* SiO₂ on polar GaN surfaces, N atom (bonded to 4 Ga at 1.86 to 1.99 Å; 3.1 Å from the defect's centre; 1.4 Å into the GaN from the interface at the Ga face (0001) of GaN) at an N vacancy (charge +3; 3.9 Å into the GaN from the interface at the Ga face (0001) of GaN) in a stack: HSE06 ΔSCF (remark: atoms' shifts narrowly missed their lab check; one small model of the interface; an unsure alignment) XPS binding-energy shift of N 1s from the same atom's defect-free value 1.55 eV
* hydroxylated MgO(111), with 13.1 bridging OH per nm², N atom (bonded to 2 C and Hf; accepting an H bond from O; one of 3 alike) of intact adsorbed Hf(NMe2)4, coverage 1.09 per nm²: PBEsol ΔSCF on r²SCAN+rVV10 geometries (remark: not checked against measurements) ΔE_B(N 1s) vs. N bonded to 2 C and 1 Hf in Hf(NMe2)4(g) -1.84 eV